{"compound": "gaseous [ZnCl2]2", "method": "PBE0-D3(BJ)", "closest Zn-Cl separation between the central atom and its ligands [Å]": 2.091, "maximum centre–ligand Zn–Cl bond distance [Å]": 2.279, "IAO atomic charge at the Zn centre [e]": 1.36, "net Bader charge on the Zn center [e]": 1.15, "r(M···M) between the two central atoms [Å]": 3.105}